A Ga-for-Si substitution (next to 6 Pt and 3 Zr) in Zr3Pt4Si4 (C2/m, no. 12) (1 out of 12) was studied in DFT (r2SCAN), where its lattice constant a equals 7.920 Å, its lattice constant b equals 13.07 Å, its lattice constant c equals 4.027 Å, its mean distance from the doped site to its 9 nearest neighbours equals 2.682 Å and its change in volume per atom equals 0.474 %.
Within rSCAN, ordered Sn0.5Ge0.5Sc2Te4 (C222, no. 21) is found to have a mean electron mass of 0.48 m_e.
Within r2SCAN+SOC, Y2Pd4ZnSi3 (P-4m2, no. 115) is found to have a density of states within about 0.4 eV of the Fermi level of 0.510 states/eV per atom.
Within DFT (r2SCAN), a Cd-for-Tl substitution in RbTlI2 (R3m, no. 160) (1 out of 7) is found to have a substitution energy of 1.5 eV.
The (110) surface of MoP (I41md) (6.8 Å film) was studied in DFT (r2SCAN), where its work function equals 4.3 eV.
The (100) surface of W2Mo8Cr (C2/m, no. 12) (15.3 Å thick film) was studied in DFT (r2SCAN), where its surface energy equals 3.7 J/m2.
Within hybrid DFT (HSE06), In substituting for Mg in MgGa2Se2Te2 (C2) (1 in 5) (remark: doubtful: it includes the strain energy of another functional's geometry) is found to have a substitution energy of 2.2 eV.
The (110) surface of Heusler MgNi2Sb (10.8 Å thick film) was studied in hybrid DFT (HSE06) (remark: doubtful: it includes the strain energy of another functional's geometry), where its surface energy equals 0.9 J/m2.